Computed values

tin monoxide in Pmn2₁, ε_biax = +1% in the (010) plane by PBE+D3(BJ)+SOC (remark: doubtful: it relaxed to a cell whose proportions differ from the given one's by over 8%) → energy relative to the unstrained structure 0.816 meV per atom, mean biaxial stress (tension positive) 0.734 GPa
α-Zn3P2 in P42/nmc, -1.6% biaxial strain in the (001) plane by PET-OMAD-S (machine-learned potential) → energy relative to the unstrained structure 3.103 meV per atom, mean biaxial stress (tension positive) -1.770 GPa
argutite (germania), ε_biax = -1% in the (001) plane by SevenNet-0 (machine-learned potential) → energy relative to the unstrained structure 1.813 meV per atom, mean biaxial stress (tension positive) -3.034 GPa
Bi₂ZnTe₄, 2D slab, isotropic in-plane strain of +2.4% by revPBE → energy relative to the unstrained structure 6.450 meV per atom, mean in-plane 2D stress (positive = tensile) 1.928 N/m
cubic LaAlO3 in Pm-3m, -3% uniaxial strain along [110] by DFT-PBE → energy relative to the unstrained structure 11.12 meV per atom, σ (uniaxial, tension positive) -10.71 GPa
germanium monosulfide in R3m, +1.5% biaxial strain parallel to (0001), zero out-of-plane strain by PET-OMat-S (machine-learned potential) → energy relative to the unstrained structure 3.465 meV per atom, mean biaxial stress (tension positive) 1.654 GPa
boron nitride in P-6m2, +3% biaxial strain parallel to (0001), zero out-of-plane strain by GFN1-xTB (tight binding) → energy relative to the unstrained structure 51.20 meV per atom, mean biaxial stress (tension positive) 27.45 GPa
sodium hydroxide in Pbcm, ε_biax = -0.75% in the (010) plane by MACE-MPA-0+D3(BJ) (machine-learned potential) (remark: doubtful: it relaxed to a cell whose proportions differ from the given one's by over 8%) → energy relative to the unstrained structure 0.219 meV per atom, mean biaxial stress (tension positive) -0.467 GPa